We ran LDA on Al4Co5Cu [P4/mmm, No. 123] (in the Ir5CuAl4 lattice) and found that its calculated band gap is 0.00 eV.
We ran PET-OMAD-S+D3(BJ) (machine-learned potential) on Cd4SSe2Te [P-4m2, No. 115] and found that its bulk modulus is 55 GPa.